Simulation summary

Formula; Space group; System; Method; Remark; Result
orthorhombic Hg3ZnS2Se2; Cmm2, no. 35; -; GGA-PBEsol; without LO-TO splitting; maximum zone-center phonon frequency (no LO-TO splitting) 276 cm-1
orthorhombic HfTi2GeO8; Cmmm, no. 65; -; GGA-PBEsol; -; V/N 10.6 A^3/atom
tetragonal LaY4Au; P4/mmm, no. 123; -; HSE; doubtful: it relaxed to a cell whose proportions differ from the given one's by over 8%; V/N 31.5 A^3/atom
cubic Pd3Zn; Pm-3m, no. 221; +1.5% biaxial strain in the (001) plane, other dimensions held; r2SCAN-L; -; "mean density of states in a window of roughly ±0.2 eV centred on EF 1.101 states/eV per atom; mean magnitude of the group velocity on the Fermi surface 3.366 10⁵ m/s; strain energy 6.091 meV/atom; mean in-plane stress σ∥ (positive = tensile) 4.364 GPa"
Hf3TiP4; P3m1; -; HSE; -; "mean density of states in a window of roughly ±0.2 eV centred on EF 0.204 states/eV per atom; Voigt–Reuss–Hill shear modulus 94.36 GPa; aggregate Young's modulus Y (VRH) 234.9 GPa; second-order elastic constant C11 236.0 GPa; second-order elastic constant C12 102.8 GPa; second-order elastic constant C13 106.1 GPa"
orthorhombic Ca3SiF2; Cmcm, no. 63; -; LDA; -; electron effective mass 0.54 mₑ
Mg5S3SeTe; Imm2; -; GGA-PBEsol; without LO-TO splitting; maximum zone-center phonon frequency (no LO-TO splitting) 371 cm-1
Cd2SSe; I41/amd; -1.5% biaxial strain in the (001) plane; HISS; -; V/N 21.0 A^3/atom
monoclinic W2Mo2Te3S3Se2; Pm, no. 6; -; rVV10; doubtful: it relaxed to a cell whose proportions differ from the given one's by over 8%; "reciprocal of the direction-averaged inverse hole effective mass 1.140 mₑ; Voigt–Reuss–Hill shear modulus 26.90 GPa; aggregate Young's modulus Y (VRH) 67.77 GPa; highest Γ-point phonon frequency of the simulation cell 377.7 cm-1; mixing energy relative to WMoS3Se and WMoTe3Se in the R3m structure -2.742 meV/atom; ν_VRH 0.260"
tetragonal LiCuGa2Se4; I-42m, no. 121; -; HSE; -; "unit-cell parameter a 5.545 Å; cell length c 11.72 Å; theoretical density 4.846 g/cm³; average nearest-neighbor distance 2.441 Å; d_min(Li–first shell) 2.483 Å; distance from Li to its farthest first-shell neighbor 2.483 Å"
Ag4Al; I4/m; -; LDA; -; V/N 15.8 A^3/atom
tetragonal dimanganese boride; I4/mcm, no. 140; +2% biaxial strain in the (100) plane, other dimensions held; MACE-MPA-0 (machine-learned potential); -; frequency of the lowest Γ-point optical mode (negative values denote imaginary frequencies) 60.68 cm-1
trigonal BaLaAu2Sn2; P-3m1, no. 164; +1% uniaxial strain along [0001]; r²SCAN; -; "mean density of states in a window of roughly ±0.2 eV centred on EF 0.635 states/eV per atom; strain energy 0.490 meV/atom; uniaxial stress (+ tensile, − compressive) 0.357 GPa"
cubic Zr3Sn; Pm-3m, no. 221; -; LDA; -; "mean density of states in a window of roughly ±0.4 eV centred on EF 1.206 states/eV per atom; highest Γ-point phonon frequency of the simulation cell 211.7 cm-1"
Hf2Si; I4/mcm; -; r²SCAN; -; frequency of the lowest Γ-point optical mode (negative values denote imaginary frequencies) 110.2 cm-1
ScTiP2; R-3m; -; BEEF-vdW; -; computed bandgap 0.00 eV
In2Hf2O7; C2/m; -; HSE; -; computed lowest direct bandgap 4.340 eV
NiAuIn; F-43m; -; GGA-PBEsol; -; "frequency of the lowest Γ-point optical mode (negative values denote imaginary frequencies) 119.3 cm-1; dimensionless electron–phonon coupling λel-ph 0.264; electron mean free path λ (300 K) 14.03 nm"
Na2BeGeSeS3; P1; -; GGA-PBEsol; -; V/N 21.2 A^3/atom
Cd3SnSe4; I-42m; -2% uniaxial strain along [100]; LDA; -; "strain energy 0.502 meV/atom; uniaxial stress (+ tensile, − compressive) -0.260 GPa"
rhombohedral aluminum monotelluride; R3m, no. 160; at 6 GPa; B3LYP; -; computed bandgap 1.49 eV
Zr2NiGe; P21/m; -; BLYP; doubtful: it includes the strain energy of another functional's geometry; E_f -0.57 eV per atom
monoclinic Hf3TiO8; C2/m, no. 12; -0.8% biaxial strain in the (001) plane; GGA-PBEsol; -; V/N 11.9 A^3/atom
cubic CsPd2H; Fd-3m, no. 227; -; MACE-MPA-0 (machine-learned potential); -; V/N 19.3 A^3/atom